* an extra Ir atom in amorphous SiOCN with 11% H, charge 0, mean over cells: PBEsol on r2SCAN geometries (remark: not checked against measurements; the glass is a bond-switching model; a lower path may be missing) barrier to migrate 10 Å from its lowest site 3.18 eV
* nickel interstitial in amorphous AlN, total charge +1, sample mean over the set of cells: HSE06 on r2SCAN geometries (remark: not checked against measurements; a learned potential made the glass; a lower path may be missing) barrier to migrate 10 Å from its lowest site 2.55 eV
* cobalt interstitial in amorphous Ta2O5, total charge +2, sample mean over the set of cells: DD-PBE0 on r2SCAN geometries (remark: not checked against measurements; a learned potential made the glass) barrier to migrate 10 Å from its lowest site 1.49 eV
* one additional Co atom in normal-density a-SiO2 (bond-switching model), total charge +1, sample mean over the set of cells: PBEsol on r2SCAN geometries (remark: not checked against measurements; the glass is a bond-switching model) barrier to migrate 10 Å from its lowest site 0.86 eV